First-principles data

Q: What does HSEsol give for a nanosheet of TaSe2 (tantalum diselenide) (space group R-3m) (4 layers thick)?
A: The computed E_gap is 0.0 eV.
In experiments on bulk TaSe2 (phase not stated), the band gap is 0 eV (a metal, no gap).